Simulation summary

With LAK on r2SCAN geometries, we obtain for an O atom (bonded to 2 In and 1 Zn; 2.90 Å from the defect) at interstitial H (charge -1; as a hydroxyl; nearest metals In at 2.5 Å, Zn at 2.6 Å, In at 2.6 Å, Ga at 2.8 Å and Zn at 2.8 Å) in melt-quenched amorphous InGaZnO4 (quench rate 3 K/ps) (remark: such values missed their lab check; a learned potential made the glass; it may ionize in a larger cell; metals trap two of the electrons, and in HSE06 such forms are almost never as stable as charge +1) a C_Q(¹⁷O) of 4.14 MHz.